| compound | space group | functional | result |
|---|---|---|---|
| YNi2Ir3 | P6/mmm | r²SCAN | nearest neighbours (Ni–Ir) 2.51 Å; nearest neighbours (Y–Ni) 2.99 Å |
| RbTlSrCl6 | P-31c | r²SCAN+rVV10 | formation energy -1.89 eV/atom |
| Li4MgPt2In | P-4m2 | r²SCAN | width of hyperbolic range 0.00 eV; mean interband ε2 from 800 to 2500 nm 45 |
| PtAu4 | Cmmm | r²SCAN | mean interband ε2 from 800 to 2500 nm 25 |
| ScTi3Zn4 | P4/mmm | r²SCAN | calculated band gap 0.00 eV |
| ScIr2Zn | P4/mmm | r²SCAN | formation energy -0.69 eV/atom |
| BaTiO3 | C2/m | r²SCAN | mean Bader charge (Ba) 1.61 e; mean Bader charge (Ti) 2.24 e; mean Bader charge (O) -1.28 e |
| Am2Ti3O8 | C2/m | HSE | calculated least direct gap 0.29 eV |
| Y8C4O3 | C2/m | r²SCAN | elastic constant (C44) 94.8 GPa; elastic constant (C55) 97.4 GPa; elastic constant (C66) 93.4 GPa; elastic constant (C15) 4.6 GPa; elastic constant (C25) 0.7 GPa; elastic constant (C35) 2.9 GPa |
| Ti4Ga5Al | P4/m | r²SCAN | absorption of a small sphere in water (400 to 700 nm) 13 μm²/μm³; absorption of a small sphere in water (700 to 1350 nm) 5.1 μm²/μm³ |
| La2PaPuN6 | P21/c | r²SCAN | energy above hull 41 meV/atom; cohesive energy 6.10 eV/atom; density 9.16 g/cm³; formation energy with spin-orbit coupling -1.546 eV/atom |
| C2H4N2O2 | P21/c | r²SCAN + SOC | valence spin splitting 0.00 meV; valence spin splitting coefficient α 0.00 eV Å; conduction spin splitting 0.00 meV; conduction spin splitting coefficient α 0.00 eV Å |